Simulation summary

r2SCAN meta-GGA gives tin monophosphide [Cmcm, orthorhombic] a density of 5.39 g/cm³, a cohesive energy of 3.21 eV/atom and a states at Fermi level of 0.331 per eV per atom. When SnP (hexagonal) is measured, the density is 4.98 g/cm³ (298 K).
Boltzmann equation in PET-MAD, on a structure that the potential relaxed and DFT didn't predicts that CuK2O2 [Immm, orthorhombic] (temperature: 300) has a share of the lattice thermal conductivity that is tunnelling between modes at 300 K by the Boltzmann equation in a learned potential of 8.22 %, a share of the heat-carrying phonons' scattering that is by four-phonon collisions at 300 K by the Boltzmann equation in a learned potential of 17.2 %, a free path beyond which half of the heat is carried at 300 K by the Boltzmann equation in a learned potential of 4.7 nm, a lattice thermal conductivity along a at 300 K by the Boltzmann equation in a learned potential of 1.49 W/(m K), a lattice thermal conductivity along b at 300 K by the Boltzmann equation in a learned potential of 2.69 W/(m K) and a lattice thermal conductivity along c at 300 K by the Boltzmann equation in a learned potential of 6.42 W/(m K).
r2SCAN+U gives MgNi3O4 [P4/mmm, tetragonal] a shear modulus of 115 GPa and a Young's modulus of 290 GPa.
r2SCAN meta-GGA predicts that PrZn2 [Imma, orthorhombic] has a density of 6.99 g/cm³, an energy above competing phases of -43 meV/atom and a states at Fermi level of 0.82 per eV per atom.